Calculated properties

Calculations on V2ZrHf2S10 (No. 160) with GGA-PBE yield a maximum local spin moment of 1.785 μB.
With r²SCAN, we obtain for NiRb3O3 (No. 14) a maximum local spin moment of 1.820 μB.
Calculations on Ti2CoMn3O8 (No. 24) with PBE+U yield a maximum local spin moment of 4.590 μB.
Calculations on CrAgO2 (No. 160) with GGA-PBEsol (remark: not the ground state) yield a maximum local spin moment of 2.730 μB.
Calculations on V2Bi2BaO9 (No. 36) with r²SCAN yield a maximum local spin moment of 0.000 μB.
Calculations on an ultrathin sheet of Bi2CrS2Te2 with HSE06 yield a maximum local spin moment of 3.904 μB.
With LDA, we obtain for Na2FeO3 (Cmc21) a maximum local spin moment of 2.320 μB.
With r²SCAN, we obtain for Cr3YLa2O9 (No. 185) a maximum local spin moment of 2.890 μB.
With HSEsol, we obtain for FeZnO2 (No. 123) a maximum local spin moment of 3.583 μB.
With PBE+U, we obtain for SnCo3Rb2F12 (No. 166) a maximum local spin moment of 2.800 μB.
Calculations on TiFeVO5 (No. 8) with r²SCAN yield a maximum local spin moment of 3.542 μB.
Calculations on TiNbHf2O8 (No. 115) with GGA-PBEsol yield a maximum local spin moment of 0.002 μB.